DFT results

scalar-relativistic Hartree-Fock predicts that an isolated neutral B–Tl atom pair (zero of energy at infinitely separated atoms, lowest electronic state obtained) (remark: not checked against measurements; lacks spin-orbit coupling, which matters here) has a two-body interaction energy at 0.8 Å separation of 139.1 eV, a two-body interaction energy at 0.9 Å separation of 86.60 eV, a two-body interaction energy at 1 Å separation of 55.56 eV, a two-body interaction energy at 1.1 Å separation of 36.45 eV, a two-body interaction energy at 1.2 Å separation of 24.22 eV and a two-body interaction energy at 1.3 Å separation of 16.13 eV.

scalar-relativistic CCSD(T) gives an isolated neutral Mn–Sr atom pair (zero of energy at infinitely separated atoms, lowest electronic state obtained) (remark: not checked against measurements) a two-body interaction energy at 0.8 Å separation of 308.1 eV, a two-body interaction energy at 0.9 Å separation of 183.8 eV, a two-body interaction energy at 1 Å separation of 114.7 eV, a two-body interaction energy at 1.1 Å separation of 72.55 eV, a two-body interaction energy at 1.2 Å separation of 46.83 eV and a two-body interaction energy at 1.3 Å separation of 30.69 eV.